Calculated properties

amorphous InGaZnO4 of low density (5.53 g/cm³), O atom (bonded to 2 In and 1 Zn; 2.78 Å from the defect) at interstitial H (charge -1; as H on metal; nearest metals In at 2.0 Å, In at 2.0 Å, Zn at 2.4 Å, Zn at 2.9 Å and In at 3.1 Å) by DFT-r2SCAN (remark: such values missed their lab check; a learned potential made the glass; usually not the lowest form at this charge) => ¹⁷O C_Q 5.53 MHz, EFG tensor asymmetry 0.37
amorphous In-Ga-Zn oxide (In:Ga:Zn = 1:1:2), O atom (bonded to 2 In, 1 Ga and 1 Zn at 2.03 to 2.19 Å), defect-free, quenched sample 3 by HSE06 on r2SCAN geometries (remark: such values missed their lab check; a learned potential made the glass) => ¹⁷O C_Q 3.40 MHz